When the (100) surface of Ag2GeTe2Se (space group Cmc21) (ending in Te over Ag, from the bulk band edges) is calculated with r2SCAN+rVV10, the ionization potential (IP) is 5.0 eV.